Computed values

compound; symmetry; functional; absorption of a small sphere in water (400 to 700 nm) [μm²/μm³]; absorption of a small sphere in water (700 to 1350 nm) [μm²/μm³]
TiNbCo2; P4/mmm, tetragonal; r2SCAN meta-GGA; 9.0; 4.9
HoPd2Ge; Pnma, orthorhombic; r2SCAN meta-GGA; 16; 4.8
ScRh6Ga5; Cmmm, orthorhombic; r2SCAN meta-GGA; 13; 6.1
Ni8AlGe2; C2/m, monoclinic; r2SCAN meta-GGA; 22; 5.0
Ti4PdCu; P4/mmm, tetragonal; r2SCAN meta-GGA; 15; 3.9
Ti2Ir3Ga2; R-3m, rhombohedral; r2SCAN meta-GGA; 8.2; 4.2
GeSb4Se4; P-3m1, trigonal; r2SCAN+rVV10; 7.8; 1.9
Sr2Ca5Sn3N2; Cmmm; r2SCAN meta-GGA; 13; 3.3